At the B3LYP-D4/C-PCM with no outer waters level, [TiO(C₆H₅O₃)(OH)₃]²⁻(aq) (distorted octahedral, singlet, ligand bound by 1 carbonyl O and 1 phenolic O; ligand, in any protonation state: maltolate) shows a Ti–O bond length to the phenolic donor of 2.088 angstrom, a bond length from Ti to the ligand's carbonyl O of 2.600 angstrom, a length of the terminal Ti–oxo bond of 1.691 angstrom, a shortest Ti–O(hydroxide) distance of 1.980 angstrom and a longest Ti–OH bond of 1.992 angstrom.